Ti₂Mo₂S₇Te (space group P3m1) was studied in PBEsol+DMFT, where its largest persistent d-electron local moment in the paramagnet equals 0.312 μB and its max. instantaneous d moment equals 1.738 μB.
Within PBEsol+DMFT, Cd substituting for Mn in CsMnF4 (space group P4/n) (1 in 4) is found to have a largest persistent d-electron local moment in the paramagnet of 3.918 μB and a max. instantaneous d moment of 3.978 μB.